{"compound": "La in place of Mo in the Mo(110)/Al₂O₃ (amorphous)/Mo(110) heterostructure with a surplus of 6.2 O per nm²", "system": "outermost electrode layer at interface 1, site coordinated by 6 Mo + 3 O, 8.9×10¹³ cm⁻²", "method": "r²SCAN", "remark": "one site in one model", "nearest-neighbor distance of the La atom, to O [Å]": 2.35, "QTAIM atomic charge of La [e]": 1.50}